DFT results

- K$_{3}$TcN$_{3}$ (P2$_{1}$/c), H$_{\mathrm{i}}$ defect: r²SCAN, against HSE06's band edges defect's donor level, below the conduction-band bottom 1.15 eV, defect's deepest level, from the nearer band edge 1.15 eV, defect's acceptor level, above the valence-band top 1.43 eV
- K4BaTa6Si4O26 (Amm2), N on O's site: r²SCAN, against HSE06's band edges defect's donor level, below the conduction-band bottom 3.56 eV, defect's acceptor level, above the valence-band top 2.11 eV, defect's deepest level, from the nearer band edge 2.11 eV
- CaMgTi$_{2}$O$_{6}$ (R3), Mg$_{\mathrm{i}}$ defect: r²SCAN, against HSE06's band edges defect's donor level, below the conduction-band bottom 0.68 eV, defect's deepest level, from the nearer band edge 1.17 eV
- vysotskite (PdS) (P42/m), Ga on Pd's site: a hydrogen-like model (on r²SCAN's band mass) (remark: a hydrogen-like estimate) defect's donor level, below the conduction-band bottom 0.02 eV, defect's deepest level, from the nearer band edge 0.02 eV
- pyrochlore scandium disilicate, K$_{\mathrm{i}}$ defect: r²SCAN, against HSE06's band edges defect's donor level, below the conduction-band bottom 1.15 eV, defect's deepest level, from the nearer band edge 1.15 eV
- 4H-SiC (P63mc), S on Si's site: r²SCAN, against HSE06's band edges defect's donor level, below the conduction-band bottom 0.82 eV, defect's acceptor level, above the valence-band top 2.88 eV, defect's deepest level, from the nearer band edge 1.11 eV
- Ga$_{2}$Ti$_{2}$O$_{7}$ (P2$_{1}$/c), Sc$_{\mathrm{Ti}}$ defect: r²SCAN, against HSE06's band edges defect's donor level, below the conduction-band bottom 3.55 eV, defect's acceptor level, above the valence-band top 1.52 eV, defect's deepest level, from the nearer band edge 1.52 eV
- Sc2GeTe4 (C2/m), Sn on Sc's site: r²SCAN+rVV10, against HSE06's band edges defect's donor level, below the conduction-band bottom 0.57 eV, defect's acceptor level, above the valence-band top 0.29 eV, defect's deepest level, from the nearer band edge 0.29 eV
- InAl3P4 (P-43m), Si on P's site: r²SCAN, against HSE06's band edges defect's donor level, below the conduction-band bottom 2.22 eV, defect's deepest level, from the nearer band edge 0.77 eV, defect's acceptor level, above the valence-band top 0.77 eV, defect's classical barrier to capture 1.96 eV, peak energy of the acceptor's emission 1.39 eV
- Hf$_{7}$SiO$_{16}$ (P1), Fe$_{\mathrm{i}}$ defect: r²SCAN, against HSE06's band edges defect's donor level, below the conduction-band bottom 1.66 eV, defect's acceptor level, above the valence-band top 5.16 eV, defect's deepest level, from the nearer band edge 2.69 eV
- Zn$_{2}$SnSiAs$_{4}$ (I-4), Ga$_{\mathrm{Zn}}$ defect: a hydrogen-like model (on r²SCAN's band mass) (remark: a hydrogen-like estimate) defect's donor level, below the conduction-band bottom 0.01 eV, defect's deepest level, from the nearer band edge 0.01 eV
- Cu$_{3}$PSe$_{2}$S$_{2}$ (Pmn2$_{1}$), Co$_{\mathrm{Cu}}$ defect: r²SCAN, against HSE06's band edges defect's donor level, below the conduction-band bottom 1.01 eV, defect's acceptor level, above the valence-band top 1.51 eV, defect's deepest level, from the nearer band edge 0.56 eV